Simulation summary

Q: What does r2SCAN+rVV10 give for TaNiTe$_{2}$ in Pmna, No. 53?
A: The net moment is 0.00 μB/atom.

Q: What does DFT (PBEsol) give for Lu2NpSc2Pt5 in Cmcm?
A: The net moment is 0.00 μB/atom.

Q: What does r2SCAN meta-GGA give for EuPSO$_{7}$ in P1, No. 1 (remark: the magnetic order is undecided)?
A: The net moment is 0.60 μB/atom.

Task: estimate the r2SCAN+U result for VCrLi$_{2}$O$_{4}$ in Imma, No. 74.
Answer: net moment 0.12 μB/atom